Computed values

HSE06-D3(BJ)//r²SCAN+rVV10 gives the reaction Mn* + AlCl3(g) → [1 Al in Mn's place, with 1 Cl adsorbed]* + MnCl2(g) at a top Mn atom (originally bonded to 5 O) on clean MnO(100) (1.35 nm² cell) (remark: not checked against measurements) an energy change of the conversion reaction of -1.24 eV.
RPBE//r²SCAN+rVV10 gives the reaction Ti* + 2 Zn(CH3)2(g) → [2 Zn in Ti's place]* + Ti(CH3)4(g) at a top Ti atom (originally bonded to 5 O) on bare anatase TiO2(101) surface (1.55 nm² cell) (remark: not checked against measurements) an energy change of the conversion reaction of 4.57 eV.
HSE06-D3(BJ)//r²SCAN+rVV10 gives the reaction Si* + 2 BCl3(g) → [2 B in Si's place, with 2 Cl adsorbed]* + SiCl4(g) at a top Si atom (originally bonded to 4 O) on amorphous SiO2 with 1.4 free OH groups per square nanometre (1.45 nm² cell) (remark: not checked against measurements; a state may be metastable; one patch of a glass that a learned potential made; the site is in a strained three-membered ring; the surface is metastable, as it has a lower form) an energy change of the conversion reaction of -2.96 eV.
HSE06-D3(BJ)//r²SCAN+rVV10 gives the reaction Cr* + ZrCl4(g) → [1 Zr in Cr's place, with 1 Cl adsorbed]* + CrCl3(g) at a top Cr atom (originally bonded to 5 O) on clean Cr2O3(01-12) (1.32 nm² cell) (remark: not checked against measurements) an energy change of the conversion reaction of -0.55 eV.
RPBE//r²SCAN+rVV10 gives the reaction La* + TiF4(g) → [1 Ti in La's place, with 1 F adsorbed]* + LaF3(g) at a top La atom (originally bonded to 6 O) on pristine hexagonal La2O3(0001) (1.20 nm² cell) (remark: not checked against measurements) an energy change of the conversion reaction of -0.05 eV.